Computed values

[HSE06 on r2SCAN geometries] non-crystalline In-Ga oxide of metal composition In:Ga = 1:1, O atom (neighbours Ga at 1.83 Å (which has 4 O), Ga at 1.92 Å (4 O), Ga at 1.96 Å (3 O); 3.3 Å from the defect) at an O vacancy (charge 0; the missing O was bonded to 3 In and 1 Ga; nearest metals Ga at 1.6 Å, In at 2.1 Å, In at 2.6 Å, In at 2.6 Å and Ga at 3.6 Å) (remark: such values missed their lab check; a learned potential made the glass): quadrupole coupling C_Q of ¹⁷O = 7.02 MHz, field-gradient asymmetry η = 0.19
[RPBE on rescaled r2SCAN geometries] Ta2C (tantalum hemicarbide) in No. 164, F bound to the C vacancy, fluorine absorbed from gaseous F2 at a site bordered by 6 Ta, counting the cost of creating the vacancy by moving one C to its elemental phase (remark: not checked against measurements): solution energy (without zero-point energy) = 1.89 eV, solution energy (with zero-point energy from r2SCAN) = 1.90 eV
[r2SCAN+rVV10] N,F-codoped monoclinic Hf0.5Zr0.5O2 (P21/c) with N on 3.12% and F on 3.12% of anion sites, unstressed, disorder represented by a single Hf16Zr16O60N2F2 quasirandom cell: mean Born effective charge of Hf = 5.19 e, mean Born effective charge of Zr = 5.18 e, mean Born effective charge of O = -2.61 e, mean Born effective charge of N = -3.18 e, mean Born effective charge of F = -1.58 e
[ωB97M-V//r2SCAN+rVV10] GaF3(01-12) (6-fold coordinated site), reaction Ga(NMe2)* + F* + Ga(NMe2)3(g) → Ga(NMe2)2* + GaF(NMe2)2(g) at a top Ga atom (originally bonded to 6 F), 2.01 nm² surface cell (remark: not checked against measurements; a state may be metastable): reaction energy of the ligand's uptake = -0.35 eV
[r2SCAN+rVV10] shorted capacitor of polar (Pca21) Hf0.5Zr0.5O2 (001) on Ti-ended TiN(111) and under RuAl(110), 8 cation planes thick, ordered alloy, rock-salt TiN and CsCl-type RuAl strained to fit the film, abrupt single-domain model, polarization counted from cubic fluorite, polarized toward the top interface (remark: not checked against measurements): out-of-plane zero-field polarization of the structure in the film's middle (counted from cubic fluorite) = 61.6 μC/cm², electric displacement field in the film's middle = 63.8 μC/cm², out-of-plane strain in the film's middle (relative to the bulk at the same in-plane lattice) = -0.4 %, mean out-of-plane polar cation-anion offset in the bulk = 0.29 Å
[r2SCAN ΔSCF on r2SCAN+rVV10 geometries] clean GaN(10-10) surface, surface N atom (bonded to 3 Ga, and to N of the adsorbate; 0.1 Å below the adsorbate-free surface's top heavy atom) beside intact adsorbed N2O, at a coverage of 1.01/nm² (remark: its lab check passed, but had no case like this): core-level N 1s binding energy (from the vacuum level of the adsorbate-free surface, calibrated to one measured line) = 402.91 eV, core-level N 1s binding-energy shift (relative to the substrate's own line) = 1.12 eV, initial-state part of the N 1s shift (relative to the substrate's own line) = 0.66 eV, final-state (screening) part of the N 1s shift (relative to the substrate's own line) = 0.46 eV
[binary-encounter-Bethe (BEB) theory on G0W0 levels//ωB97X-D3(BJ)] gaseous CoHF2, name: difluorohydridocobalt (remark: not checked against measurements): total electron-impact ionization cross section at 100 eV = 6.22 Å², total electron-impact ionization cross section at 200 eV = 5.91 Å², total electron-impact ionization cross section at 500 eV = 4.10 Å², total electron-impact ionization cross section at 1000 eV = 2.68 Å²
[LAK on r2SCAN geometries] non-crystalline In–Ga–Zn oxide with [In]:[Ga]:[Zn] = 3:2:1, O atom (bonded to 3 In; 3.20 Å from the defect) at interstitial H (charge +1; as a hydroxyl; nearest metals In at 2.5 Å, In at 2.5 Å, In at 2.6 Å, In at 3.1 Å and Ga at 3.3 Å) (remark: such values missed their lab check; a learned potential made the glass; the sign means little, as η is near 1): quadrupole coupling C_Q of ¹⁷O = 3.87 MHz
[PBEsol on HSE06 geometries] rutile titanium dioxide in No. 136, (H_{i}–Al_{Ti}) defect complex, charge -1, spin 1/2, about C1 symmetry, nucleus: Al with 6 O at 1.87 to 1.97 Å, part of the defect, 3.49 Å from the atom with the most spin (remark: the sign means little, as η is near 1): quadrupole coupling eQVzz/h of ²⁷Al = 3.13 MHz
[GGA-PBEsol] OH-covered monoclinic HfO2(-111) (2.3 terminal OH nm⁻², 2.3 bridging OH nm⁻²), band of the O-H stretch of hydrogen-bonded OH bonded to two Hf (one mode per cell) at the reacting site before the step O-H* + Ru(EtCp)(dmpd) → O-Ru(EtCp)* + Hdmpd (dmpd = 2,4-dimethylpentadienyl), cell area 1.3 nm²: mean length of the stretching bonds = 1.030 Å
[transition-state theory on r2SCAN+rVV10] hydrogen-terminated germanium (110) with one Ge-H bond per top-layer atom, etch step (*Ge)(*GeH)2GeF + HF(g) + H2O(g) → (*GeH)2GeF2 + *GeH + H2O(g) (HF breaking the Ge-Ge back bond, with H2O as the proton's relay), 1.36 nm² surface cell (remark: this method missed its lab check on barriers; a higher saddle may lie on the way; a lower path may exist): log10 of the rate constant of crossing the barrier in s⁻¹ (from the adsorbed state, 25 °C) = -19.1, log10 of the rate constant of crossing the barrier in s⁻¹ (from the adsorbed state, 250 °C) = -6.2, log10 of the rate constant of crossing the barrier in s⁻¹ (from the adsorbed state, 600 °C) = 0.6
[r2SCAN meta-GGA] AlP (aluminum phosphide) in No. 216, Cd_Al at the Al core of the 30° Shockley partial dislocation, Burgers vector 1/6⟨112⟩, line along ⟨110⟩, glide plane (111), core structure: glide set, with its core atoms paired along the line, one defect per 15.5 Å of line (remark: not checked against measurements): transition level above the bulk valence band (0/-1, in the bulk) = 0.22 eV
[LAK on r2SCAN geometries] non-crystalline In-Zn oxide of metal composition In:Zn = 1:3, Zn atom (bonded to 4 O; to 5 O without the defect; 3.69 Å from the defect) at an O vacancy with one H 3.0 Å away (charge -1; as H on metal; the missing O was bonded to 1 In and 3 Zn; the metals nearest to the vacant site are Zn at 1.4 Å, Zn at 1.5 Å, In at 2.1 Å, Zn at 2.5 Å and Zn at 3.2 Å) (remark: such values missed their lab check; a learned potential made the glass; it may ionize in a larger cell; metals trap two of the electrons, and in HSE06 such forms are almost never as stable as charge +1): quadrupole coupling C_Q of ⁶⁷Zn = 33.2 MHz
[r2SCAN+rVV10] monoclinic (P21/c) HfO2 with Mg on 3.12% of the cation sites and Nb on 6.25% of the cation sites, stress-free, one quasi-random Hf29Nb2MgO64 cell (remark: not checked against measurements): mean optical permittivity = 4.67
[HSE06 hybrid DFT] alpha-quartz SiO2 in P3221, P on Si's site next to S on O's site, charge 0, spin 1/2, about C1 symmetry, nucleus: Si with 4 O at 1.61 to 1.63 Å, 3.09 Å from the atom with the most spin (remark: this charge is never the stable one): net spin on the atom (in its Voronoi cell) = 0.004 electrons, net s spin on the atom (in its PAW sphere) = 0.002 electrons, net p spin on the atom (in its PAW sphere) = 0.002 electrons
[RPBE on r2SCAN geometries] Mo3Al in Pm-3n, Y migration by the vacancy mechanism, on Mo's site, paired with a vacancy of Mo (remark: the same calculation in r2SCAN missed its lab check): activation energy of diffusion at a fixed vacancy concentration = 2.73 eV